Calculated properties

β-Si3N4(0001) with mixed NH2 (6.0 per nm²) and NH (6.0 per nm²) termination, reaction N-H* + Hf(MeCp)2Me(OMe) → N-Hf(MeCp)2(OMe)* + CH4 (first ligand exchange), 1.50 nm² simulation cell by r²SCAN+rVV10 => length of the new Hf-N bond in the product 2.10 Å